- InGaZnO<sub>4</sub> (amorphous, low density, 5.53 g/cm³), O atom (bonded to 1 Ga and 3 Zn at 1.86 to 2.08 Å), non-defective cell, melt-quench realization 1: LAK on r2SCAN geometries (remark: such values missed their lab check; a learned potential made the glass) C_Q(¹⁷O) -2.35 MHz